Computed values

With r²SCAN, we obtain for Zr2Si2SeS (P4mm, no. 99) (remark: metallic, and in good metals electrons carry most of the heat) a B/G of 1.46, a longitudinal sound velocity vL of 6.26 km s⁻¹, a shear wave velocity of 3.75 km s⁻¹, a mean sound velocity vm of 4.14 km s⁻¹, a Debye temp. of 471 K and a κL,min of 1.1 W m⁻¹ K⁻¹.
Calculations on Pd2P2O7 (C2/c) with r²SCAN yield a B/G of 2.06, a longitudinal sound velocity vL of 4.71 km s⁻¹, a shear wave velocity of 2.55 km s⁻¹, a mean sound velocity vm of 2.85 km s⁻¹, a Debye temp. of 364 K and a κL,min of 1.0 W m⁻¹ K⁻¹.
Calculations on BaRhBi (C2/m, no. 12) with r2SCAN+rVV10 (remark: metallic, and in good metals electrons carry most of the heat) yield a B/G of 2.23, a longitudinal sound velocity vL of 2.85 km s⁻¹, a shear wave velocity of 1.51 km s⁻¹, a mean sound velocity vm of 1.69 km s⁻¹, a Debye temp. of 163 K and a κL,min of 0.34 W m⁻¹ K⁻¹.
Calculations on Sc6Pt5 (Immm, no. 71) with r²SCAN (remark: metallic, and in good metals electrons carry most of the heat) yield a B/G of 3.03, a longitudinal sound velocity vL of 4.25 km s⁻¹, a shear wave velocity of 2.04 km s⁻¹, a mean sound velocity vm of 2.29 km s⁻¹, a Debye temp. of 256 K and a κL,min of 0.65 W m⁻¹ K⁻¹.
With r²SCAN, we obtain for PdZrF6 (P-31c, no. 163) a B/G of 1.57, a longitudinal sound velocity vL of 3.68 km s⁻¹, a shear wave velocity of 2.16 km s⁻¹, a mean sound velocity vm of 2.39 km s⁻¹, a Debye temp. of 292 K and a κL,min of 0.75 W m⁻¹ K⁻¹.
With r²SCAN, we obtain for GaAl2P3 (Cc) a B/G of 1.68, a longitudinal sound velocity vL of 7.41 km s⁻¹, a shear wave velocity of 4.27 km s⁻¹, a mean sound velocity vm of 4.74 km s⁻¹, a Debye temp. of 516 K and a κL,min of 1.2 W m⁻¹ K⁻¹.
Calculations on Pd2Cu7 (P-31m) with r²SCAN (remark: metallic, and in good metals electrons carry most of the heat) yield a B/G of 3.05, a longitudinal sound velocity vL of 4.95 km s⁻¹, a shear wave velocity of 2.36 km s⁻¹, a mean sound velocity vm of 2.66 km s⁻¹, a Debye temp. of 343 K and a κL,min of 1.0 W m⁻¹ K⁻¹.
Calculations on RuAuAl2 (P4/mmm) with r²SCAN (remark: metallic, and in good metals electrons carry most of the heat) yield a B/G of 2.23, a longitudinal sound velocity vL of 5.40 km s⁻¹, a shear wave velocity of 2.86 km s⁻¹, a mean sound velocity vm of 3.20 km s⁻¹, a Debye temp. of 392 K and a κL,min of 1.0 W m⁻¹ K⁻¹.
With r²SCAN, we obtain for LaZnPO (R-3m) a B/G of 1.82, a longitudinal sound velocity vL of 5.50 km s⁻¹, a shear wave velocity of 3.10 km s⁻¹, a mean sound velocity vm of 3.44 km s⁻¹, a Debye temp. of 388 K and a κL,min of 0.93 W m⁻¹ K⁻¹.
With r²SCAN, we obtain for FePtAl (Cmcm, no. 63) (remark: metallic, and in good metals electrons carry most of the heat) a B/G of 2.44, a longitudinal sound velocity vL of 5.05 km s⁻¹, a shear wave velocity of 2.60 km s⁻¹, a mean sound velocity vm of 2.91 km s⁻¹, a Debye temp. of 363 K and a κL,min of 1.0 W m⁻¹ K⁻¹.
With r²SCAN, we obtain for YAgW2O8 (P-1, no. 2) a B/G of 2.24, a longitudinal sound velocity vL of 4.45 km s⁻¹, a shear wave velocity of 2.35 km s⁻¹, a mean sound velocity vm of 2.63 km s⁻¹, a Debye temp. of 334 K and a κL,min of 0.93 W m⁻¹ K⁻¹.
With r²SCAN, we obtain for Zr5PtZn4 (P4/mmm, no. 123) (remark: metallic, and in good metals electrons carry most of the heat) a B/G of 3.41, a longitudinal sound velocity vL of 4.57 km s⁻¹, a shear wave velocity of 2.10 km s⁻¹, a mean sound velocity vm of 2.36 km s⁻¹, a Debye temp. of 267 K and a κL,min of 0.70 W m⁻¹ K⁻¹.
Calculations on C10H18O6 (P21/c, no. 14) with r2SCAN+rVV10 yield a B/G of 1.68, a longitudinal sound velocity vL of 4.31 km s⁻¹, a shear wave velocity of 2.48 km s⁻¹, a mean sound velocity vm of 2.76 km s⁻¹, a Debye temp. of 428 K and a κL,min of 1.4 W m⁻¹ K⁻¹.
With r²SCAN, we obtain for cesium scandium double molybdate (CsScMo2O8) (P-3m1, no. 164) a B/G of 1.55, a longitudinal sound velocity vL of 3.99 km s⁻¹, a shear wave velocity of 2.35 km s⁻¹, a mean sound velocity vm of 2.61 km s⁻¹, a Debye temp. of 286 K and a κL,min of 0.66 W m⁻¹ K⁻¹.
With r2SCAN+rVV10, we obtain for NaCl-type mercury polonide (remark: metallic, and in good metals electrons carry most of the heat) a B/G of 3.23, a longitudinal sound velocity vL of 2.59 km s⁻¹, a shear wave velocity of 1.21 km s⁻¹, a mean sound velocity vm of 1.36 km s⁻¹, a Debye temp. of 131 K and a κL,min of 0.29 W m⁻¹ K⁻¹.
Calculations on NdCr2Si2 (I4/mmm) with r²SCAN (remark: metallic, and in good metals electrons carry most of the heat) yield a B/G of 1.37, a longitudinal sound velocity vL of 5.83 km s⁻¹, a shear wave velocity of 3.55 km s⁻¹, a mean sound velocity vm of 3.92 km s⁻¹, a Debye temp. of 446 K and a κL,min of 1.0 W m⁻¹ K⁻¹.
Calculations on BaNi3Si2 (P63/mmc, no. 194) with r²SCAN (remark: metallic, and in good metals electrons carry most of the heat) yield a B/G of 2.54, a longitudinal sound velocity vL of 4.97 km s⁻¹, a shear wave velocity of 2.52 km s⁻¹, a mean sound velocity vm of 2.83 km s⁻¹, a Debye temp. of 329 K and a κL,min of 0.85 W m⁻¹ K⁻¹.
With r2SCAN+U, we obtain for MgMo2O4 (Cm) a B/G of 2.46, a longitudinal sound velocity vL of 6.10 km s⁻¹, a shear wave velocity of 3.13 km s⁻¹, a mean sound velocity vm of 3.51 km s⁻¹, a Debye temp. of 461 K and a κL,min of 1.3 W m⁻¹ K⁻¹.
Calculations on ZnAl14Si (Amm2) with r²SCAN (remark: metallic, and in good metals electrons carry most of the heat) yield a B/G of 2.71, a longitudinal sound velocity vL of 6.58 km s⁻¹, a shear wave velocity of 3.27 km s⁻¹, a mean sound velocity vm of 3.67 km s⁻¹, a Debye temp. of 436 K and a κL,min of 1.2 W m⁻¹ K⁻¹.
With r²SCAN, we obtain for SrAg4Sb2 (R-3m) (remark: metallic, and in good metals electrons carry most of the heat) a B/G of 4.39, a longitudinal sound velocity vL of 3.12 km s⁻¹, a shear wave velocity of 1.30 km s⁻¹, a mean sound velocity vm of 1.48 km s⁻¹, a Debye temp. of 153 K and a κL,min of 0.39 W m⁻¹ K⁻¹.
Calculations on VIr2Zn (P4/mmm, no. 123) with r²SCAN (remark: metallic, and in good metals electrons carry most of the heat) yield a B/G of 2.31, a longitudinal sound velocity vL of 5.07 km s⁻¹, a shear wave velocity of 2.65 km s⁻¹, a mean sound velocity vm of 2.97 km s⁻¹, a Debye temp. of 369 K and a κL,min of 1.0 W m⁻¹ K⁻¹.
Calculations on Y2Rh2Ir3B4 (Fmmm) with r²SCAN (remark: metallic, and in good metals electrons carry most of the heat) yield a B/G of 1.98, a longitudinal sound velocity vL of 5.74 km s⁻¹, a shear wave velocity of 3.15 km s⁻¹, a mean sound velocity vm of 3.52 km s⁻¹, a Debye temp. of 438 K and a κL,min of 1.2 W m⁻¹ K⁻¹.
With r²SCAN, we obtain for Sc4Mg3Co2 (P2/m, no. 10) (remark: metallic, and in good metals electrons carry most of the heat) a B/G of 1.96, a longitudinal sound velocity vL of 5.25 km s⁻¹, a shear wave velocity of 2.89 km s⁻¹, a mean sound velocity vm of 3.22 km s⁻¹, a Debye temp. of 351 K and a κL,min of 0.82 W m⁻¹ K⁻¹.
Calculations on ZnNi2O4 (I41/amd) with r2SCAN+U yield a B/G of 2.63, a longitudinal sound velocity vL of 6.80 km s⁻¹, a shear wave velocity of 3.42 km s⁻¹, a mean sound velocity vm of 3.83 km s⁻¹, a Debye temp. of 532 K and a κL,min of 1.6 W m⁻¹ K⁻¹.
Calculations on BaPtIn (P213, no. 198) with r²SCAN (remark: metallic, and in good metals electrons carry most of the heat) yield a B/G of 4.71, a longitudinal sound velocity vL of 2.76 km s⁻¹, a shear wave velocity of 1.12 km s⁻¹, a mean sound velocity vm of 1.27 km s⁻¹, a Debye temp. of 120 K and a κL,min of 0.28 W m⁻¹ K⁻¹.
Calculations on NbPd6Cu (P4/mmm) with r²SCAN (remark: metallic, and in good metals electrons carry most of the heat) yield a B/G of 2.84, a longitudinal sound velocity vL of 5.04 km s⁻¹, a shear wave velocity of 2.47 km s⁻¹, a mean sound velocity vm of 2.77 km s⁻¹, a Debye temp. of 336 K and a κL,min of 0.92 W m⁻¹ K⁻¹.
Calculations on Nb2TeSe8 (I422, no. 97) with r2SCAN+rVV10 (remark: metallic, and in good metals electrons carry most of the heat) yield a B/G of 3.27, a longitudinal sound velocity vL of 2.72 km s⁻¹, a shear wave velocity of 1.27 km s⁻¹, a mean sound velocity vm of 1.43 km s⁻¹, a Debye temp. of 143 K and a κL,min of 0.33 W m⁻¹ K⁻¹.
With r²SCAN, we obtain for Au4SnSb3 (Pm-3m, no. 221) (remark: metallic, and in good metals electrons carry most of the heat) a B/G of 3.75, a longitudinal sound velocity vL of 3.27 km s⁻¹, a shear wave velocity of 1.45 km s⁻¹, a mean sound velocity vm of 1.64 km s⁻¹, a Debye temp. of 171 K and a κL,min of 0.42 W m⁻¹ K⁻¹.
Calculations on Ti3AlC (Pm-3m, no. 221) with r²SCAN (remark: metallic, and in good metals electrons carry most of the heat) yield a B/G of 1.49, a longitudinal sound velocity vL of 8.57 km s⁻¹, a shear wave velocity of 5.10 km s⁻¹, a mean sound velocity vm of 5.65 km s⁻¹, a Debye temp. of 690 K and a κL,min of 1.8 W m⁻¹ K⁻¹.
Calculations on K2Li2HfSe4 (C2/m, no. 12) with r²SCAN yield a B/G of 1.57, a longitudinal sound velocity vL of 3.78 km s⁻¹, a shear wave velocity of 2.22 km s⁻¹, a mean sound velocity vm of 2.46 km s⁻¹, a Debye temp. of 253 K and a κL,min of 0.55 W m⁻¹ K⁻¹.
Calculations on La3PdAg2 (Cmmm) with r²SCAN (remark: metallic, and in good metals electrons carry most of the heat) yield a B/G of 4.11, a longitudinal sound velocity vL of 3.22 km s⁻¹, a shear wave velocity of 1.38 km s⁻¹, a mean sound velocity vm of 1.56 km s⁻¹, a Debye temp. of 156 K and a κL,min of 0.37 W m⁻¹ K⁻¹.
Calculations on Sm2MgGe2 (P4/mbm) with r²SCAN (remark: metallic, and in good metals electrons carry most of the heat) yield a B/G of 1.31, a longitudinal sound velocity vL of 4.76 km s⁻¹, a shear wave velocity of 2.93 km s⁻¹, a mean sound velocity vm of 3.23 km s⁻¹, a Debye temp. of 336 K and a κL,min of 0.72 W m⁻¹ K⁻¹.